{"formula": "hydroxylated m-HfO₂(-111) with 2.3 terminal and 2.3 bridging OH groups per nm²", "case": "reaction O-H* + HfCp(NMe2)3 → O-Hf(C5H5)(NMe2)2* + HNMe2 (first ligand exchange), in-plane supercell area 1.31 nm²", "xc": "r2SCAN+rVV10", "net charge of the reacting H atom from Bader analysis of the transition state [e]": 0.57, "net charge of the reacting Hf atom from Bader analysis of the transition state [e]": 2.56, "net charge of the reacting N atom from Bader analysis of the transition state [e]": -1.22}
{"formula": "methylated amorphous SiO2 (a model of SiOCH), with 2.8 Si-CH3 and 1.4 OH per nm²", "case": "reaction [C4H9O3P]H* + Ru(EtCp)2 → [C4H9O3P]Ru(EtCp)* + EtCpH (Ru(EtCp)2 = bis(ethylcyclopentadienyl)ruthenium) at a full inhibitor layer of butylphosphonic acid (bound by BuPO3H2 + OH* → PC4H10O3* + H2O; 0.7 per nm²), 1.45 nm² cell", "xc": "r2SCAN+rVV10", "remark": "one patch of a glass that a learned potential made; the slab may have a lower form", "q_B(reacting H, TS) from Bader charge analysis [e]": 0.49, "q_B(reacting Ru, TS) from Bader charge analysis [e]": 0.79, "q_B(reacting C, TS) from Bader charge analysis [e]": -0.19}
{"formula": "β-phase Si₃N₄(0001) with surface group densities of 6.0 nm⁻² (NH₂) and 6.0 nm⁻² (NH)", "case": "reaction N-H* + WF6 → N-WF5* + HF (first ligand exchange), in-plane supercell area 1.50 nm²", "xc": "r2SCAN+rVV10", "remark": "other bonds change too", "net charge of the reacting H atom from Bader analysis of the transition state [e]": 0.54, "net charge of the reacting W atom from Bader analysis of the transition state [e]": 3.33, "net charge of the reacting F atom from Bader analysis of the transition state [e]": -0.78}